Q: What does r2SCAN meta-GGA give for In2(TeO3)3 [#62]?
A: The shear modulus μ is 33.0 GPa, the modulus of elasticity in tension is 84.2 GPa, the Poisson's ratio is 0.28, the ρ is 6.13 g/cm^3, the inverse volume compressibility is 61.6 GPa and the A^U is 0.52.

Q: What does r2SCAN meta-GGA give for Ag3Zn3In [#176]?
A: The number of electrons in occupied 4d states per Ag atom is 9.8, the EF-referenced center of mass of the occupied Ag 4d partial DOS is -5.38 eV, the number of electrons in occupied 3d states per Zn atom is 10, the EF-referenced center of mass of the occupied Zn 3d partial DOS is -7.79 eV, the number of electrons in occupied 5s states per In atom is 1.5 and the EF-referenced center of mass of the occupied In 5s partial DOS is -6.18 eV.

Task: estimate the r²SCAN shifted to the HSE06 gap result for Ca2BN2Br [#166].
Answer: lowest photon energy with direct absorption coefficient α_dir ≥ 1 μm⁻¹ 5.23 eV, calculated absorption onset energy minus bandgap 1.06 eV, lowest photon energy with direct absorption coefficient α_dir ≥ 10 μm⁻¹ 5.67 eV, direct-transition absorption coefficient α(589 nm) 0.00 per μm and limiting efficiency of a 0.5-micrometre-thick solar cell based on the direct absorption spectrum 0.0 %

Q: What does r²SCAN shifted to the HSE06 gap give for SrCuV2O7 [#62]?
A: The long-wavelength refractive index is 1.98, the optical dielectric constant is 3.93, the refractive index n (λ = 589 nm) is 2.03, the birefringence in the long-wavelength limit is 0.113, the birefringence Δn at 589 nm is 0.115 and the Abbe number Vd is 31.

Task: estimate the r2SCAN meta-GGA result for Sr2Sc2Ge2O [I4/mmm].
Answer: Vzz(O) -0.43 ×10²¹ V/m², O quadrupolar asymmetry parameter ηQ 0.00, O quadrupolar coupling constant CQ (absolute value) 0.267 MHz and highest pure quadrupole resonance frequency of oxygen 0.080 MHz

Task: estimate the HSE06 hybrid DFT result for Ag2GaAlO4 [#164].
Answer: calculated lowest direct bandgap 3.79 eV and calculated band gap in the presence of spin-orbit coupling 2.42 eV

Task: estimate the r2SCAN meta-GGA result for Eu3Pd2Sn2 [#57].
Answer: calculated band gap in the presence of spin-orbit coupling 0.00 eV

Task: estimate the r2SCAN meta-GGA result for Zr2NiAu3Al2 [#156].
Answer: optical dielectric constant (real part, 633 nm) 11 and ε2 at 633 nm 18

Task: estimate the r2SCAN meta-GGA result for GdPd2Si [#62].
Answer: magnetic moment 1.81 μB/atom

Q: What does r2SCAN meta-GGA give for Y3IrPt2Zn3 [#189]?
A: The optical dielectric constant (real part, 633 nm) is -8.2 and the ε2 at 633 nm is 14.

Q: What does HSE06 hybrid DFT give for CsGaBr3 [#14]?
A: The calculated lowest direct bandgap is 4.31 eV and the calculated band gap in the presence of spin-orbit coupling is 4.26 eV.

When S (Fddd) is measured, the cohesive energy is 2.86 eV per atom. When S (S7) is measured, the density is 2.09 g/cm³.
Q: What does r²SCAN+rVV10 give for elemental sulfur [#9]?
A: The hull distance is 84 meV per atom, the cohesive energy per atom is 2.99 eV atom⁻¹ and the ρ is 1.78 g/cm^3.